First-principles data

The (110) surface of AuSnBi [F-43m] (12.1 Å film) was studied in vdW-DF-cx (remark: doubtful: it includes the strain energy of another functional's geometry), where its surface energy equals 0.64 J m⁻².